Computed values

When V3Hg in Pm-3n (spin-unpolarized) is calculated with r2SCAN meta-GGA, the formation energy is 0.22 eV/atom.
We ran r²SCAN+rVV10 on CsSnI3 (caesium tin iodide) in Cmcm and found that its density is 4.81 g/cm³, its energy above competing phases is 15 meV/atom and its cohesive energy is 2.78 eV/atom.